DFT results

HSE06 predicts that Bi2PbTeSe3 (#10) (remark: doubtful: it includes the strain energy of another functional's geometry) has an energy of mixing from PbBi2Te4 and PbBi2Se4 in the R-3m structure of -13.04 meV/atom.

r2SCAN+rVV10 gives Bi2PbTe3Se (#6) an energy of mixing from PbBi2Te4 and PbBi2Se4 in the R-3m structure of 8.894 meV/atom.

rev-vdW-DF2 gives Bi2PbTe2Se2 (#10) an energy of mixing from PbBi2Te4 and PbBi2Se4 in the R-3m structure of 21.90 meV/atom.